- cubic magnesium monoxide (Fm-3m), Mg-site B, charge 0, spin 1/2, about C3v symmetry, nucleus: Mg with 6 O at 2.05 to 2.38 Å, 3.89 Å from the atom with the most spin, mean of 3 alike: DD-PBE0 on HSE06 geometries quadrupole coupling eQVzz/h of ²⁵Mg 7.87 MHz, net spin on the atom (in its Voronoi cell) 0.005 electrons